Computed values

Compound; Symmetry; Case; Theory; Remark; Result; measured
BaSr2Pd; Cmcm; Ca incorporated on the Sr sublattice (CaSr), 1 in 12; DFT-PBEsol; -; mean density of states in a window of roughly ±0.4 eV centred on E_F 0.729 states/eV per atom; -
AgCNS; Pnnm; Se incorporated on the N sublattice (SeN), 25% Se; DFT-PBEsol; -; "cell spin magnetic moment 1 μB; highest spin moment of any atom 0.336 μB"; -
Li3MoO3F3; R3; neutral Li vacancy (VLi) (site 2 of 3), 40-atom cell; DFT-PBEsol; -; "cell spin magnetic moment 1 μB; highest spin moment of any atom 0.140 μB"; -
Zn4SSe3; P-43m; neutral S-on-Zn antisite, 32-atom cell; DD-r2SCANH; -; "calculated largest gap near E_F 2.311 eV; calculated highest occupied to lowest unoccupied eigenvalue gap 2.311 eV"; -
V3B2; P4/mbm; -; BEEF-vdW; doubtful: it includes the strain energy of another functional's geometry; formation energy per atom -0.73 eV per atom; formation enthalpy -303.76 kJ/mol, or -0.62965 eV/atom (298 K)
MgCd2Se3 (100) surface; C2/m; 11.8 Å film; DFT-HSE06; -; valence band maximum below the vacuum level 5.52 eV; -
Pt8ZnCd5Al2; Amm2; -; r2SCAN+SOC; -; mean density of states in a window of roughly ±0.4 eV centred on E_F 0.242 states/eV per atom; -
NbCrMo4; P2/m; -; AM05; -; calculated electronic band gap 0.00 eV; -
Y4Ga2O; I4/mmm; -; DFT-r2SCAN; -; "unit-cell parameter a 4.533 angstrom; cell length c 15.72 angstrom"; -
Ge2BiSb3Te8; Pm; 2D form, 1 layer; optB88-vdW; doubtful; valence band maximum below the vacuum level 5.28 eV; -
Hg2AsCl2; C2/m; neutral Cl vacancy (VCl) (site 2 of 3), 40-atom cell, from the pure elements; DFT-HSE06; doubtful: it includes the strain energy of another functional's geometry; ΔE_f 1.77 eV; -
MgHgGe2As4; C2; -; GAM; -; volume per atom 27.0 Å^3/atom; -